gaseous Zn(dmp)2 (name: bis(3-dimethylaminopropyl)zinc) was studied in G0W0@ωB97X-D3(BJ)//ωB97X-D3(BJ) (remark: not checked against measurements), where its binding energy of occupied level 20, counted from the highest, with levels of like energy grouped equals 15.7 eV, its binding energy of occupied level 21, counted from the highest, with levels of like energy grouped equals 16.3 eV, its binding energy of occupied level 22, counted from the highest, with levels of like energy grouped equals 16.5 eV, its binding energy of occupied level 23, counted from the highest, with levels of like energy grouped equals 18.3 eV, its binding energy of occupied level 24, counted from the highest, with levels of like energy grouped equals 18.4 eV and its binding energy of occupied level 25, counted from the highest, with levels of like energy grouped equals 19.9 eV.